DFT results

Q: What does linear response in r2SCAN give for FeNiSi4 (P4/mmm)?
A: The electron-phonon coupling λ is 0.44.

Q: What does linear response in PBEsol give for Nb₂Ti₃C₃N₂ (R3̄m)?
A: The electron-phonon coupling λ is 0.62.

Q: What does linear response in r2SCAN give for InAu₂Ag₄NbTi₂ (P4/mmm)?
A: The electron-phonon coupling λ is 0.81.

Q: What does linear response in r2SCAN give for HfTa5C5 (C2/m)?
A: The electron-phonon coupling λ is 0.45.